Computed values

Q: What does DFT (PBEsol) give for KCaClBr₂ in #63 (remark: without LO-TO splitting)?
A: The ω_max(Γ) is 237 cm^-1.

Task: estimate the DFT (PBEsol) result for Pt₂NiSi₄ in #166 (remark: without LO-TO splitting).
Answer: ω_max(Γ) 371 cm^-1

Q: What does PET-OMat-S (machine-learned potential) give for Ca₂NiC₂ in #164 (remark: without LO-TO splitting)?
A: The ω_max(Γ) is 1535 cm^-1.

Task: estimate the PET-OMat-S (machine-learned potential) result for VPt5Ni6 in Immm (remark: without LO-TO splitting).
Answer: ω_max(Γ) 241 cm^-1